First-principles data

Crystal  Space group  System  Functional  Result
Pb15Zr16VO48  P1  -  r²SCAN  bulk modulus 111 GPa
TaSi  Pnma  -  r²SCAN  enthalpy of formation -0.42 eV per atom
TiNiSi-type YPdAl  -  (112) face  r²SCAN  vacuum work function 3.80 eV
Ga16MoSi15O48  P312  -  r²SCAN  V/N 11.6 Å³/atom
Ti4Rh4InSb3  P-43m  -  r²SCAN  V/N 19.1 Å³/atom
In15ReSe16S8  P1  -  r2SCANh  enthalpy of formation -0.61 eV per atom
SrBe2N2  I4/mcm  -  HSE06 with spin-orbit coupling where it matters, at 300 K  hole density-of-states effective mass (HSE06) 6.15 m₀
CaTi2N3  P-3m1  (01-12) face, slab: large  r²SCAN  F adsorption energy (r2SCAN) -2.185 eV